## InAlPAs (space group Pmm2), neutral As-on-Al antisite (next to 4 As), 32-atom cell, from the pure elements
HSE06 results
remark: doubtful: it includes the strain energy of another functional's geometry
energy of formation: 2.75 eV